When In-site Pt (PtIn) in bixbyite In2O3 (S6-symmetric In site, charge +2, 1 unpaired electron) is calculated with r2SCAN meta-GGA (remark: sensitive to a small gap between the defect's levels), the Pt self-force constant along the softest principal axis is 33.2 eV/Å², the on-site force constant of Pt along the intermediate principal axis is 44.3 eV/Å² and the Pt self-force constant along the stiffest principal axis is 45.4 eV/Å².